| crystal | system | theory | ground-state partial charge on hafnium from Bader analysis [e] | Δq_Bader(Hf) relative to the pristine bulk [e] |
|---|---|---|---|---|
| m-HfO2 | Rh_i, charge +3, atom: Hf with 7 O at 2.03 to 2.29 Å and 1 Rh at 2.59 Å, 2.6 Å from the defect | r2SCAN | 2.58 | -0.07 |